Crystal, System, Functional, Remark, Core-level P 2p3/2 binding-energy shift (relative to P bonded to 3 C in gaseous PEt3) [eV]
(101) surface of α-cristobalite SiO₂ with a single-silanol density of 4.9 nm⁻², "P atom (in a molecule with no bond to the surface; bonded to 3 C) of intact adsorbed PEt3, coverage 0.61 per nm²", PBEsol ΔSCF on r2SCAN+rVV10 geometries, not checked against measurements, 0.23